Compound; Space group; Case; experiment; Theory; Remark; ΔE_f [eV/atom]
BiScO2Se; I4mm; -; -; revPBE; -; -1.9
SrAl2Si2; P-3m1; -; -; r2SCAN; doubtful: it includes the strain energy of another functional's geometry; -0.4
TiN; -; -; formation enthalpy = -338.1 kJ/mol, or -1.752 eV/atom (cubic, 298 K); PW91; -; -1.8
Al2ScInO6; Cm; -; -; r2SCAN; -; -3.0
NaNbSe3; R3c; -; -; PBEsol; -; -0.7
Zn2Ge; Fd-3m; -; -; r2SCAN; doubtful: it includes the strain energy of another functional's geometry; 0.3
LiAuBrI; P3m1; -; -; LDA; doubtful: it includes the strain energy of another functional's geometry; -0.8
In2Cu3Ni3; Pmm2; -; -; PBEsol; -; -0.1
Mn6VLuO12; C2/m; -; -; PBE+U; -; -2.2
Ru3TaTi2; P4/mmm; -; -; RPBE; doubtful: it includes the strain energy of another functional's geometry; -0.6
Ba2ZrPbO6; P4/mmm; -; -; PBEsol; -; -2.5
MnRe11C4; Amm2; -; -; PBE; -; 0.2
NbFe2BaO6; R3; -; -; SCAN; doubtful: it includes the strain energy of another functional's geometry; -2.3
NbTaCN; P3m1; -; -; PET-MAD-S 1.6 (machine-learned potential); -; -1.0
Ta3HfSi4; Pm; -; -; PET-OMat-S (machine-learned potential); -; -0.5
CuPt-ordered InGaSb2; R3m; -; -; PBE; -; -0.1
ordered W0.5Mo0.5O3; P4cc; -; -; r2SCAN; doubtful: it includes the strain energy of another functional's geometry; -2.2
HfZr3N4; P-3m1; P-3m1 order with 12% unlike pairs; -; LDA; doubtful: it includes the strain energy of another functional's geometry; -2.4
GaBPSb; P3m1; -; -; PET-MAD-S 1.6 (machine-learned potential); -; -0.1
GeSi2C2Sn; P3m1; -; -; rev-vdW-DF2; -; 0.1
Mg2Zr; Fd-3m; -; -; PBEsol; -; 0.2
AlTiGd2O6; P4/mmm; -; -; SevenNet-l3i5 (machine-learned potential); -; -3.1
Sn7C; P-43m; -; -; LDA; doubtful: it includes the strain energy of another functional's geometry; 0.4
In4Se3S; P3m1; -; -; PBE+D3; -; -0.6
CdCaO2; P4/mmm; -; -; PBEsol; -; -2.1
ordered Mg0.125Zn0.875O; Pm; -; -; PBE; doubtful: it includes the strain energy of another functional's geometry; -1.6
ZnSO4; F-43m; -; ZnSO4 (orthorhombic, Pnma): formation enthalpy = -980 kJ/mol, or -1.69 eV/atom; MACE-MPA-0 (machine-learned potential); -; -1.5
In3Ni; Immm; -; -; PBEsol; -; -0.1
ordered In0.75Ga0.25Sb; P-43m; -; -; LDA; -; -0.1
Sn2Zn2C3; R3m; -; -; PET-OMat-S (machine-learned potential); -; 0.9
SnFe2BaO6; R3; -; -; PBEsol; -; -1.7
Al6CuPt2NiCo2; Pmm2; -; -; LDA; doubtful: it includes the strain energy of another functional's geometry; -0.7